DFT results

Task: estimate the DFT-r2SCAN result for the (101̄1) CaIn₂P₂ surface (P6₃/mmc) (top layer half a layer of CaIn₂, then In, from the bulk band edges).
Answer: VBM depth below vacuum 2.9 eV

Task: estimate the DFT-HSE06 result for the (110) surface of Ag2Cu2TeO6 (C2/m) (ending in Cu over 2 O, from the bulk band edges).
Answer: VBM depth below vacuum 6.3 eV

Q: What does r2SCAN+rVV10 give for the (010) ZnBeTe₂ surface (Pmn2₁) (top layer ZnTe, then BeTe, from the bulk band edges)?
A: The VBM depth below vacuum is 5.3 eV.

Q: What does r2SCAN+rVV10 give for the (110) Ba₃Se₄I₂ surface (C2/c) (top layer I, then Se, from the bulk band edges)?
A: The VBM depth below vacuum is 5.5 eV.

Task: estimate the DFT-r2SCAN result for the (110) surface of Ag3In(PO4)2 (C2/m) (ending in AgO (out of AgPO) over P (out of AgPO) and 2 O, from the bulk band edges).
Answer: VBM depth below vacuum 6.6 eV

Q: What does DFT-r2SCAN give for the (101) CoSF surface (P2/m) (top layer F, then S, from the bulk band edges)?
A: The VBM depth below vacuum is 6.8 eV.

Task: estimate the DFT-HSE06 result for the (011) BaIn₂Se₄ surface (Fddd) (top layer 4 Se, then In, from the bulk band edges).
Answer: VBM depth below vacuum 6.4 eV

Q: What does DFT-r2SCAN give for a (001)-oriented surface of lanthanum scandium borate (LaSc₃(BO₃)₄) (C2/c) (top layer 2 O, then Sc, from the bulk band edges)?
A: The VBM depth below vacuum is 7.1 eV.

Q: What does DFT-HSE06 give for the (10-12) surface of SrCd2Sb2 (P-3m1) (ending in half a plane of Sr over Cd, from the bulk band edges)?
A: The VBM depth below vacuum is 3.5 eV.

Q: What does DFT-r2SCAN give for the (101̄) double perovskite Sr₂GdSbO₆ surface (top layer O, then O and O, from the bulk band edges)?
A: The VBM depth below vacuum is 6.0 eV.

Task: estimate the DFT-r2SCAN result for a (210)-oriented surface of potassium difluorophosphate (KPO₂F₂) (Pnma) (top layer F, then OF, from the bulk band edges).
Answer: VBM depth below vacuum 7.7 eV

Task: estimate the DFT-HSE06 result for the (001) Cu₂MgSiSe₂S₂ surface (Fmm2) (top layer half a layer of Cu, then 2 S, from the bulk band edges).
Answer: VBM depth below vacuum 5.5 eV